compound & space group & method & result \\
\hline
NiTi$_{2}$S$_{2}$Se$_{2}$ & C2/m & PBEsol & formation energy -1.1 eV per atom \\
Cu2AlGaO4 & P-3m1 & LDA & lowest optical phonon at the zone centre (negative if imaginary) 67.19 cm⁻¹ \\